First-principles data

GFN1-xTB (tight binding) run on orthorhombic Ge₅SiC₄ in Imm2 finished: density of states within about 0.2 eV of the Fermi level = 0.203 states/eV per atom
r2SCAN-L run on trigonal intermetallic Mg₃Pd₄Al₂ in P-3m1 finished: density of states within about 0.2 eV of the Fermi level = 0.360 states/eV per atom
PBEsol run on tetragonal intermetallic MnRu₂In₃ in P4/mmm, in the unit cell of MnCo₂In₃ finished: density of states within about 0.2 eV of the Fermi level = 0.771 states/eV per atom, spin polarisation near the Fermi level = -11.08 %, largest spin moment on one atom = 2.767 μB, magnetocrystalline anisotropy (positive for an easy axis) = 0.000 meV/atom, magnetocrystalline anisotropy per volume (positive for an easy axis) = -0.003 MJ/m³, orbital moment of the most magnetic element = 0.030 μB
r2SCAN run on trigonal Ga₃SbAs₄ in P3m1, in the unit cell of Ga₃AlAs₄ finished: density of states within about 0.2 eV of the Fermi level = 0.308 states/eV per atom